First-principles data

According to harmonic transition-state theory on RPBE//rev-vdW-DF2, the reaction Si3H8* → SiH3SiH2* + SiH3* on Si-terminated CoSi2(111) precovered with 3.4 (EtCp) per nm² (lateral cell area: 1.49 nm²) (remark: the layer has a lower arrangement that the search missed; only an estimate, as no saddle converged; the reactant is unbound in this method, so this means little) has a log10 k_f(200 °C) in s⁻¹ of -21.1, a log10 k_f(300 °C) in s⁻¹ of -15.0 and a log10 k_f(400 °C) in s⁻¹ of -10.7. According to harmonic transition-state theory on r2SCAN+rVV10//rev-vdW-DF2, the dissociation of adsorbed RuO₄ into adsorbed RuO₃ and O on the H-covered, Al-terminated RuAl(100) surface (16.7 H nm⁻²) (lateral cell area: 1.07 nm²) (remark: the same calculation in rev-vdW-DF2 missed its lab check on clean surfaces' barriers; the surface itself rearranges; the layer rearranges into a higher form than its reference, and a lower one may exist; the saddle has no imaginary mode on a rigid slab; may be too fast, as any rise to the separated fragments isn't counted) has a log10 k_f(200 °C) in s⁻¹ of 2.4, a log10 k_f(300 °C) in s⁻¹ of 4.3 and a log10 k_f(400 °C) in s⁻¹ of 5.6. At the harmonic transition-state theory on optB88-vdW//rev-vdW-DF2 level, the reaction Co(CH3N(CH2)CH2CH2N(CH3)CH3)* → Co* + CH3N(CH2)CH2CH2N(CH3)CH3* on Al/Co-terminated CoAl(110) precovered with 2.2 I per nm² (lateral cell area: 0.91 nm²) (remark: the same calculation in rev-vdW-DF2 missed its lab check on clean surfaces' barriers; the barrier may be too high, as the path starts above the reactants' lowest state; only an estimate, as no saddle converged) shows a log10 k_f(200 °C) in s⁻¹ of -3.8, a log10 k_f(300 °C) in s⁻¹ of -0.9, a log10 k_f(400 °C) in s⁻¹ of 1.2 and a base-10 logarithm of the per-site reverse rate constant in s⁻¹ at 300 °C and unit coverages of 2.6. According to harmonic transition-state theory on optB88-vdW//rev-vdW-DF2, the reaction AlH₂* + CuI* → AlH₂I* + Cu* on Al/Cu-terminated η2-CuAl(001) (axes b < c < a) (remark: the same calculation in rev-vdW-DF2 missed its lab check on barriers; the saddle is only one stage's, and another may be higher; DFT didn't follow the whole path) has a log10 of the forward rate coefficient in s⁻¹ per surface site at 200 °C, for unit coverages of the reactants of 7.2, a log10 of the forward rate coefficient in s⁻¹ per surface site at 300 °C, for unit coverages of the reactants of 8.0, a log10 of the forward rate coefficient in s⁻¹ per surface site at 400 °C, for unit coverages of the reactants of 8.7 and a base-10 logarithm of the per-site reverse rate constant in s⁻¹ at 300 °C and unit coverages of 11.6. At the harmonic transition-state theory on RPBE//rev-vdW-DF2 level, decomposition of SiH₄* to SiH₃* + H* on Co/Si-terminated CoSi(100) preloaded with 1.9 (Cp)/nm² (lateral cell area: 1.56 nm²) shows a log10 k_f(200 °C) in s⁻¹ of 11.7, a log10 k_f(300 °C) in s⁻¹ of 12.0, a log10 k_f(400 °C) in s⁻¹ of 12.2, a base-10 logarithm of the per-site reverse rate constant in s⁻¹ at 300 °C and unit coverages of 10.5 and a log10 of the reactive uptake coefficient at 300 °C, excluding site blocking by the layer of 0.0. According to harmonic transition-state theory on rev-vdW-DF2, the reaction Ru(CH2CHCHCH2)(PhEt)* + O* → Ru(CH2CHCHCH)(PhEt)* + OH* on Ru(0001) (PhEt: ethylbenzene) (remark: this method missed its lab check on barriers; a bond is so stretched that an adsorbate may be little more than its pieces; the barrier may be far too high, as the path may not begin at the reactant's lowest pose) has a log10 of the forward rate coefficient in s⁻¹ per surface site at 200 °C, for unit coverages of the reactants of -3.7, a log10 of the forward rate coefficient in s⁻¹ per surface site at 300 °C, for unit coverages of the reactants of -1.0 and a log10 of the forward rate coefficient in s⁻¹ per surface site at 400 °C, for unit coverages of the reactants of 1.0. According to harmonic transition-state theory on r2SCAN+rVV10//rev-vdW-DF2, the reaction SiHF3* → SiF3* + H* on Pt(111) (remark: the same calculation in rev-vdW-DF2 missed its lab check on barriers; the path may rise further; it probably has a faster way to split; only an estimate, as no saddle converged) has a log10 k_f(200 °C) in s⁻¹ of 8.5, a log10 k_f(300 °C) in s⁻¹ of 9.1, a log10 k_f(400 °C) in s⁻¹ of 9.4, a base-10 logarithm of the per-site reverse rate constant in s⁻¹ at 300 °C and unit coverages of -6.1 and a log10 γ at 300 °C, γ = reaction probability per gas-surface collision of -3.4. According to harmonic transition-state theory on optB88-vdW//rev-vdW-DF2, the reaction Si2H6* + Br* → SiH3SiH2* + HBr* on Si-terminated NbSi2(10-12) precovered with 6.5 Br per nm² (1.53 nm² cell) (remark: the same calculation in rev-vdW-DF2 missed its lab check on clean surfaces' barriers; the surface itself rearranges; an adsorbed state may be short-lived; the barrier may be too high, as the path starts above the reactants' lowest state; the layer rearranges into a higher form than its reference, and a lower one may exist) has a log10 of the forward rate coefficient in s⁻¹ per surface site at 200 °C, for unit coverages of the reactants of -11.3, a log10 of the forward rate coefficient in s⁻¹ per surface site at 300 °C, for unit coverages of the reactants of -7.3 and a log10 of the forward rate coefficient in s⁻¹ per surface site at 400 °C, for unit coverages of the reactants of -4.5. At the harmonic transition-state theory on rev-vdW-DF2 level, the reaction SiHBr* → SiBr* + H* on Si-terminated Mo5Si3(110) (remark: this method missed its lab check on barriers) shows a log10 k_f(200 °C) in s⁻¹ of 7.0, a log10 k_f(300 °C) in s⁻¹ of 8.0, a log10 k_f(400 °C) in s⁻¹ of 8.7 and a base-10 logarithm of the per-site reverse rate constant in s⁻¹ at 300 °C and unit coverages of 6.0. According to harmonic transition-state theory on rev-vdW-DF2, the decomposition of surface-bound CH₃N(C)CHCH(O)N(CH₂)CH₃ to surface-bound CH₃N(C)CHCH(O)N(CH)CH₃ and hydrogen adatom on Co(0001) (remark: this method missed its lab check on barriers) has a log10 k_f(200 °C) in s⁻¹ of 7.2, a log10 k_f(300 °C) in s⁻¹ of 8.3, a log10 k_f(400 °C) in s⁻¹ of 9.1 and a base-10 logarithm of the per-site reverse rate constant in s⁻¹ at 300 °C and unit coverages of 6.0. At the harmonic transition-state theory on RPBE//rev-vdW-DF2 level, the reaction Mo((CH3)3CN)2(N(CH3)2)2* + H* → Mo((CH3)3CN)2(N(CH3)2)* + HN(CH3)2* on Mo(321) precovered with 7.8 H per nm² (lateral cell area: 1.67 nm²) (remark: the barrier may be too low, as DFT didn't follow the whole path; DFT didn't follow the whole path; may be too fast, as any rise to the separated fragments isn't counted) shows a log10 of the forward rate coefficient in s⁻¹ per surface site at 200 °C, for unit coverages of the reactants of 3.1, a log10 of the forward rate coefficient in s⁻¹ per surface site at 300 °C, for unit coverages of the reactants of 4.9 and a log10 of the forward rate coefficient in s⁻¹ per surface site at 400 °C, for unit coverages of the reactants of 6.2. At the harmonic transition-state theory on optB88-vdW//rev-vdW-DF2 level, the reaction Ir(EtCp)(chd)* → Ir(cyclo[C(CHCH3)CHCHCHCH])(chd)* + H* on Ir(111) precovered with 3.7 NH per nm² (1.61 nm² cell, chd: 1,3-cyclohexadiene) (remark: the same calculation in rev-vdW-DF2 missed its lab check on clean surfaces' barriers; the layer has a lower arrangement that the search missed; the search may have missed a lower arrangement of the layer; may be too fast, as any rise to the separated fragments isn't counted) shows a log10 k_f(200 °C) in s⁻¹ of 0.1, a log10 k_f(300 °C) in s⁻¹ of 2.4 and a log10 k_f(400 °C) in s⁻¹ of 4.0.